silicon monotelluride (space group No. 8) by r²SCAN+rVV10 → electron mass (at 5° from c) 0.21 m_e, electron mass (at 5° from the normal to the bc plane) 0.67 m_e, electron mass (along b) 1.6 m_e
Pd3PtGe4 (space group No. 6) by r²SCAN (remark: metallic, and in good metals electrons carry most of the heat) → bulk over shear modulus 2.51, longitudinal sound speed 4.58 km/s, transverse sound speed 2.34 km/s, mean sound speed 2.62 km/s, Debye temperature 308 K, minimum lattice thermal conductivity 0.80 W/(m K)
Ti5Rh4Au (space group No. 47) by r²SCAN → states at the Fermi level per eV per atom of its element (Ti 3d) 1.10, states at the Fermi level per eV per atom of its element (Rh 4d) 0.37, states at the Fermi level per eV per atom of its element (Au 5d) 0.11
Ta2PtGa3 (space group No. 194) by r²SCAN → unscreened plasma energy of free electrons 3.19 eV, least unscreened plasma energy over polarisations 2.93 eV, lowest plasmon 18.35 eV, sunlight absorbed by an opaque piece 46 %, daylight through a 10 nm film 23 %, width of hyperbolic range 0.00 eV
Ta6Co7 mu phase by r²SCAN → nearest neighbours (Co–Co) 2.40 Å, nearest neighbours (Ta–Co) 2.62 Å, nearest neighbours (Ta–Ta) 2.62 Å
Sc4ZrIn3 (space group No. 139) by r²SCAN → colour CIELAB (L*) 78, colour CIELAB (a*) -2, colour CIELAB (b*) 8, colour CIELAB (C*) 8
Bi2MnScO6 (space group No. 15) by HSE → sizes of the largest moments within atomic spheres (Mn) 3.33 μB
FeAlTiO5 (space group No. 36) by r²SCAN+U → distance to the next valence band of its spin 0.00 eV
Cu4Mg2V6O21 (space group P1) by r²SCAN → electron effective mass 9.70 electron masses
Cs2CuAmCl6 (space group No. 225) by r²SCAN+rVV10 → calculated band gap with spin-orbit coupling 0.00 eV
KPb2LaBr8 (space group No. 10) by r²SCAN+rVV10 shifted to the HSE06 gap → refractive index at long wavelengths 1.97, electronic permittivity 3.86, refractive index at 589 nm 2.04, birefringence at long wavelengths 0.055, birefringence at 589 nm 0.061, Abbe number 18
Ni7Si3 (space group C2/m) by r²SCAN → permittivity at 633 nm (ε1) -3.9, permittivity at 633 nm (ε2) 19